Calculated properties

With HSE06, we obtain for CsF [Fm-3m] (on the lattice of TlF) a theoretical Eg^dir of 6.981 eV.
With GLLB-SC, we obtain for COSe [R3m] (+1.5% biaxial strain in the (10-10) plane) a theoretical Eg^dir of 6.556 eV.
Calculations on C18H10F2N2 [P21/c] with rVV10 yield a theoretical Eg^dir of 2.058 eV.
With r2SCAN, we obtain for tetragonal silver indium selenide (+2.4% uniaxial strain along [001], other dimensions held) a theoretical Eg^dir of 0.357 eV. Measurements on unstrained AgInSe2 (chalcopyrite, I-42d) find a band gap of 1.23 eV.